Simulation summary

rutile WO₂ in No. 136 (+1.6% equibiaxial strain in (001), other strain components zero) was studied in PET-MAD-S 1.6 (machine-learned potential), where its energy relative to the unstrained cell equals 12.58 meV/atom and its mean in-plane stress, positive in tension equals 11.10 GPa.
Au₂P₃ in No. 12 (+4.5% uniaxial deformation along [001]) was studied in r2SCAN, where its energy relative to the unstrained cell equals 7.981 meV/atom and its uniaxial stress, positive in tension equals 3.007 GPa.
TaVRe in No. 74 (-1% uniaxial deformation along [001]) was studied in PET-MAD-S 1.6 (machine-learned potential), where its energy relative to the unstrained cell equals 0.736 meV/atom and its uniaxial stress, positive in tension equals -1.499 GPa.
TiTaNb5N7 in I4mm (+2.4% shear strain between [001] and [100]) was studied in PET-OMat-S (machine-learned potential), where its energy relative to the unstrained cell equals 1.340 meV/atom and its shear stress equals 1.594 GPa.